DFT results

HSE06 gives rhombohedral LiCuSc2Se4 (space group R3m) a computed band gap of 1.6 eV.
HSE06 with spin-orbit coupling gives PbAl2Te4 (space group I422) a computed band gap of 0.6 eV.
GW (G₀W₀@r2SCAN) predicts that rhombohedral LaYN2 (space group R-3m) has a computed band gap of 0.8 eV.
r²SCAN predicts that BaGaSiH (space group P3m1) has a computed band gap of 0.8 eV.
HSEsol predicts that Tl2MgSnTe4 (space group I-42m) has a computed band gap of 0.8 eV.
HSE06 predicts that tetragonal Sr2SnSe4 (space group I4_1/a) has a computed band gap of 2.9 eV.
r2SCAN+rVV10 predicts that CaHfO2(OH)2 (space group P21/c) has a computed band gap of 5.0 eV.
HSE06 predicts that cubic Li3NbS4 (space group P-43m) has a computed band gap of 3.8 eV.
DD-r2SCANH gives LiF (space group R3m) a computed band gap of 15.7 eV. In the lab, LiF (NaCl structure, Fm-3m) shows a band gap of 13.6 eV.
r²SCAN predicts that MgNiGe (space group Imma) has a computed band gap of 0.0 eV.
GW (G₀W₀@HSE06) gives triclinic SrOsO4(OH)2 (space group P1) (start: HSE06) a computed band gap of 4.2 eV.
r2SCANh predicts that monoclinic LiVSi2O6 (space group C2/c) has a computed band gap of 2.6 eV.
r2SCAN+rVV10 gives triclinic SiC2F5 (space group P1) a computed band gap of 0.7 eV.
rev-vdW-DF2 predicts that LuOCl (space group Pmmn) has a computed band gap of 5.0 eV.
HSE06 gives trigonal RbK5O3 (space group P3m1) a computed band gap of 3.0 eV.
r²SCAN gives orthorhombic TlCa2LuO5 (space group Cmc2_1) a computed band gap of 2.0 eV.
HSE06 gives orthorhombic LuAcS3 (space group Cmcm) a computed band gap of 1.8 eV.
HSE06 gives tetragonal BiOCl a computed band gap of 3.6 eV. When it is measured, the band gap is 3.19 eV.
r²SCAN predicts that cubic LuIrZnGe (space group F-43m) has a computed band gap of 0.0 eV.
HSE06 gives rhombohedral NaLi5O3 (space group R-3m) a computed band gap of 1.5 eV.
HSE06 predicts that orthorhombic NaGe2N3 (space group Cmc2_1) has a computed band gap of 4.0 eV.
PBE gives Bi2Si2O7 (space group P-3) a computed band gap of 3.4 eV.
r²SCAN gives LiV2F7 (space group P-1) a computed band gap of 1.5 eV.
HSE06 gives monoclinic Y2BiO3Br3 (space group C2/m) a computed band gap of 4.2 eV.
HSE06 gives monoclinic LiBiHf2S6 (space group C2/m) a computed band gap of 2.7 eV.
r2SCAN+rVV10 predicts that NaB3O5 (space group Pccn) (no spin) has a computed band gap of 5.8 eV.
HSE06 predicts that scheelite-type TlTcO4 has a computed band gap of 3.2 eV.
DD-r2SCANH with spin-orbit coupling gives rhombohedral La2InAlO6 (space group R-3) a computed band gap of 6.9 eV.
r²SCAN predicts that tetragonal Cu6TaVS8 (space group P-4m2) has a computed band gap of 1.3 eV.
r2SCAN+U predicts that rhombohedral CdMnO2 (space group R-3m) has a computed band gap of 0.3 eV.
GW (G₀W₀@r2SCAN) gives orthorhombic GeTa2O6 (space group Pmn2_1) (start: r²SCAN) a computed band gap of 2.8 eV.
r2SCAN+rVV10 predicts that USbSe (space group P4/nmm) has a computed band gap of 0.0 eV.